Calculated properties

amorphous InGaZnO4 quenched at 3 K/ps, O atom (neighbours Ga at 1.74 Å (which has 3 O), Zn at 1.95 Å (4 O), Zn at 2.00 Å (4 O); 3.03 Å from the defect) at an O vacancy (charge +2; the missing O was bonded to 1 In, 1 Ga and 1 Zn; nearest metals Zn at 2.2 Å, Ga at 2.5 Å, In at 2.7 Å, Ga at 3.2 Å and In at 3.4 Å), 1 eV broadening, energy scale calibrated to ZnO's measured peak by r2SCAN with half a core hole (remark: such values missed their lab check; a learned potential made the glass) => X-ray absorption onset E_onset at the O K edge (0.25 Mb criterion) 531.54 eV, centroid energy of the O K-edge absorption spectrum between 528 and 548 eV 538.97 eV, O K-edge XANES peak energy (peak 1 of 4) 533.0 eV, O K-edge XAS peak position (peak 2 of 4) 534.8 eV, O K-edge photoabsorption peak location (no. 3 of 4) 537.4 eV, energy position of peak 4 of 4 in the O K-edge X-ray absorption near-edge structure 543.1 eV
amorphous indium-gallium oxide (2:1 In:Ga), O atom (neighbours Ga at 1.81 Å (which has 4 O), Ga at 2.00 Å (5 O), In at 2.19 Å (6 O)), defect-free, quenched sample 1, 1 eV broadening, energy scale calibrated to ZnO's measured peak by r2SCAN with a full core hole (remark: such values missed their lab check; a learned potential made the glass) => X-ray absorption onset E_onset at the O K edge (0.25 Mb criterion) 532.35 eV, centroid energy of the O K-edge absorption spectrum between 528 and 548 eV 538.47 eV, O K-edge XANES peak energy (peak 1 of 2) 534.5 eV, O K-edge XAS peak position (peak 2 of 2) 540.2 eV
amorphous mixed oxide of indium, gallium and zinc in the atomic proportions 1:4:1, O atom (neighbours Ga at 1.87 Å (which has 4 O), Ga at 1.90 Å (5 O), Zn at 2.00 Å (4 O)), defect-free, quenched sample 4, 1 eV broadening, energy scale calibrated to ZnO's measured peak by r2SCAN with a full core hole (remark: such values missed their lab check; a learned potential made the glass) => X-ray absorption onset E_onset at the O K edge (0.25 Mb criterion) 532.73 eV, centroid energy of the O K-edge absorption spectrum between 528 and 548 eV 538.63 eV, O K-edge XANES peak energy (peak 1 of 3) 534.2 eV, O K-edge XAS peak position (peak 2 of 3) 538.6 eV, O K-edge photoabsorption peak location (no. 3 of 3) 545.3 eV
amorphous indium-zinc oxide (1:2 In:Zn), O atom (of a hydroxyl; neighbours Zn at 2.05 Å (which has 4 O), Zn at 2.12 Å (4 O), In at 2.25 Å (6 O); H at 0.971 Å; 0.97 Å from the defect) at interstitial H (charge +1; as a hydroxyl; nearest metals Zn at 2.4 Å, Zn at 2.5 Å, In at 2.7 Å, In at 2.7 Å and Zn at 3.0 Å), 1 eV broadening, energy scale calibrated to ZnO's measured peak by LAK with a full core hole on r2SCAN geometries (remark: such values missed their lab check; a learned potential made the glass) => X-ray absorption onset E_onset at the O K edge (0.25 Mb criterion) 533.70 eV, centroid energy of the O K-edge absorption spectrum between 528 and 548 eV 539.14 eV, O K-edge XANES peak energy (peak 1 of 3) 536.3 eV, O K-edge XAS peak position (peak 2 of 3) 539.9 eV, O K-edge photoabsorption peak location (no. 3 of 3) 543.8 eV
amorphous In-Ga-Zn oxide (In:Ga:Zn = 2:1:3), O atom (neighbours Ga at 1.77 Å (which has 4 O), Zn at 1.88 Å (4 O), Zn at 1.97 Å (4 O)), defect-free, quenched sample 2, 1 eV broadening, energy scale calibrated to ZnO's measured peak by r2SCAN with half a core hole (remark: such values missed their lab check; a learned potential made the glass) => X-ray absorption onset E_onset at the O K edge (0.25 Mb criterion) 532.58 eV, centroid energy of the O K-edge absorption spectrum between 528 and 548 eV 539.19 eV, O K-edge XANES peak energy (peak 1 of 2) 537.7 eV, O K-edge XAS peak position (peak 2 of 2) 542.2 eV
amorphous In-Zn oxide (In:Zn = 5:1), mean spectrum of 8 random O atoms, defect-free, quenched sample 6, 1 eV broadening, energy scale calibrated to ZnO's measured peak by r2SCAN with a full core hole (remark: such values missed their lab check; a learned potential made the glass) => X-ray absorption onset E_onset at the O K edge (0.25 Mb criterion) 531.51 eV, centroid energy of the O K-edge absorption spectrum between 528 and 548 eV 538.21 eV, O K-edge XANES peak energy (peak 1 of 2) 533.3 eV, O K-edge XAS peak position (peak 2 of 2) 538.2 eV